First-principles data

PBEsol run on CsH2PO3Te (Cm) finished: average distance from the Cs site to its 4 nearest neighbors = 3.203 Å